Calculated properties

When the gas-phase dissociative ionization e⁻ + AlEtCl → AlEt⁺ + Cl + 2 e⁻ is calculated with ωB97M-V//ωB97X-D3(BJ) (remark: not checked against measurements), the 0 K thermochemical threshold energy is 11.00 eV.
When the O-loss channel forming Re(OH)⁻ in DEA to gaseous ReO(OH) is calculated with PBE0-D3(BJ)//ωB97X-D3(BJ) (remark: not checked against measurements), the 0 K thermochemical threshold energy is 5.93 eV.
We ran PBE0-D3(BJ)//ωB97X-D3(BJ) on the gas-phase dissociative ionization e⁻ + GeH(OMe)2 → Ge(OMe)2⁺ (rearranged) + H + 2 e⁻ (remark: not checked against measurements) and found that its 0 K thermochemical threshold energy is 9.91 eV.
We ran B2GP-PLYP-D3(BJ)//ωB97X-D3(BJ) on the gas-phase dissociative ionization e⁻ + Mg(OMe) → Mg + OCH3⁺ (rearranged) + 2 e⁻ (remark: not checked against measurements) and found that its 0 K thermochemical threshold energy is 9.72 eV.
When the gas-phase dissociative ionization e⁻ + Ge(allyl)Me3 → Ge(allyl)Me2 + CH3⁺ + 2 e⁻ is calculated with B2GP-PLYP-D3(BJ)//ωB97X-D3(BJ) (remark: not checked against measurements), the 0 K thermochemical threshold energy is 13.14 eV.
When the gas-phase dissociative ionization e⁻ + CF3SF5 → SF5CF2⁺ + F + 2 e⁻ (parent molecule: trifluoromethylsulfur pentafluoride) is calculated with ωB97M-V//ωB97X-D3(BJ) (remark: not checked against measurements), the 0 K thermochemical threshold energy is 14.24 eV.
We ran PBE0-D3(BJ)//ωB97X-D3(BJ) on the gas-phase ion-pair formation e⁻ + InCl2(OMe) → InCl(OMe)⁺ + Cl⁻ + e⁻ (remark: not checked against measurements) and found that its 0 K thermochemical threshold energy is 7.90 eV.
When the gas-phase dissociative ionization e⁻ + Zr(NH2)3(NMe2) → Zr(NH2)3 + NMe2⁺ + 2 e⁻ is calculated with PBE0-D3(BJ)//ωB97X-D3(BJ) (remark: not checked against measurements; a ground state's spin is unsure; the ion is taken intact, though it has a lower isomer), the 0 K thermochemical threshold energy is 12.26 eV.